compound, symmetry, functional, mean distance d_avg of the 4 nearest atoms from the Nb site [Å]
Zr6NbGeO16, C2, GGA-PBE, 1.958